## hydroxylated monoclinic HfO2(-111), with 2.3 terminal OH and 2.3 bridging OH per nm², C atom (bonded to 3 H and O; C-O 1.39 Å) of intact adsorbed Ti(OMe)4, coverage 0.76 per nm²
HSE06 ΔSCF on r²SCAN+rVV10 geometries results
remark: its lab check passed, but had no case like this; a bond of the surface opens
C 1s core ionization energy (relative to the vacuum level of the surface with no adsorbate, calibrated using one experimental peak): 292.71 eV